At the HSE06 level, a neutral niobium-site vacancy (VNb) in MoWNbTa [Cmm2, #35] (36-atom cell, from the pure elements) (remark: doubtful: it includes the strain energy of another functional's geometry) shows a defect formation energy of 4.04 eV.

According to r²SCAN+SOC, a neutral germanium-site vacancy (VGe) in Rh2SrSiGe [I4mm, #107] (25-atom cell, from the pure elements) has a defect formation energy of 2.75 eV.

At the PET-OMAD-S (machine-learned potential) level, a neutral S vacancy (site 3 of 3) in Pb8S5SeTe2 [P2/m] (32-atom cell, from the pure elements) shows a defect formation energy of 2.19 eV.

At the PET-OMat-S (machine-learned potential) level, a neutral Sc vacancy in ScIr2NiB [P4/mmm] (30-atom cell, from the pure elements) shows a defect formation energy of 4.85 eV.